PBEsol predicts that AlCu₂ScO₄ [P312] has a theoretical smallest direct gap of 2.202 eV.